First-principles data

Q: What does r2SCAN give for Nb2Cr3Mo (R-3m, #166)?
A: The ΔE_f is 0.2 eV atom⁻¹.

Q: What does HISS give for La5Ag4Al (P4/mmm)?
A: The density of electronic states g(E) within roughly 0.2 eV on either side of the Fermi level is 0.579 states/eV per atom.

Task: estimate the mBEEF result for Fe5Si (P4/mmm, #123).
Answer: density of electronic states g(E) within roughly 0.2 eV on either side of the Fermi level 0.516 states/eV per atom, DOS spin polarization near E_F -34.58 % and highest spin moment of any atom 2.699 μ_B

Task: estimate the PET-OMat-S (machine-learned potential) result for Ta3Re3S11Cl (P1) (close pair) (remark: doubtful: it includes the strain energy of another functional's geometry).
Answer: binding energy E_b of the defect pair (negative for attraction) 0.471 eV